At the AM05 level, cubic AgZnGe (F-43m) (remark: without LO-TO splitting) shows a highest-frequency Γ mode without LO–TO splitting of 172 cm^-1.